DFT results

| formula | system | method | remark | vertical emission energy if radiative (hole capture at charge -1) [eV] | vertical photoionization energy (hole release from charge 0) [eV] |
|---|---|---|---|---|---|
| baddeleyite-type hafnium oxide | H-Nb pair (H_i–Nb_Hf), overall spin moment 0 μB when the defect charge is 0, 1 μB when it is -1 | hybrid DFT (HSE06) | the host also self-traps holes; such energies were too low in their lab check | 3.35 | 5.19 |